Simulation summary

compound; space group; system; method; result
Sr3ZnPb2Sn; Imm2; -; DFT (r2SCAN); volume 33.4 Å³ per atom
Ba1 Ga3 O5 Sb1; P2_1; -; DFT (r2SCAN); formation energy -2.01 eV per atom
La3GaP4; R3m; -; r2SCAN+rVV10; volume 26.3 Å³ per atom
C1 O1 Se1 Th2; P3m1; -; DFT (r2SCAN); "shear modulus 58 GPa; Young's modulus 148 GPa"
Hg1 Rh1 Y1 Zn3; R3m; -; DFT (r2SCAN); formation energy -0.49 eV per atom
Co1 O3 Sb1; P4/nmm; -; r2SCAN+U+rVV10; "density 5.90 g/cm³; energy above competing phases 271 meV/atom"
SrAgAl; Pmma; -; DFT (r2SCAN); "density 4.86 g/cm³; energy above competing phases 13 meV/atom; cohesive energy 3.04 eV/atom; states at Fermi level 0.52 per eV per atom"
Mn1 Mo1 Rh6; P-6m2; u: 5.0, j: 0.64, double counting: fixed, bands: r2scan, kelvin: 600; r2SCAN+DMFT at 600 K with U = 5 eV, J = 0.64 eV and a fixed double counting; magnetic ions' share of the states at the poorer edge of the gap by DMFT, taken as 0 if there is no gap or a wide band sets it 0.00 %
Ge1 Re9; Amm2; -; DFT (r2SCAN); formation energy 0.05 eV per atom
fluorite-type AuGa2; -; (331) face; DFT (r2SCAN); work function 4.44 eV
In1 Ti1; P4/mmm; (101) face; DFT-PBEsol; surface energy 1.38 J/m²
Cu1 Hg1 O2; P2_1/c; -; hybrid DFT (HSE06); calculated band gap 2.49 eV